compound & space group & method & remark & strong-absorption onset (α = 10 μm⁻¹) [eV] & 589 nm reflectivity [%] & index of refraction at 589 nm & Im(ñ) at 589 nm & index of refraction at 193 nm & Im(ñ) at 193 nm \\
\hline
BaLaFeHfO6 & No. 82 & DFT (PBEsol) & not the ground state & 2.176 & 24.82 & 2.936 & 0.359 & 2.541 & 1.193 \\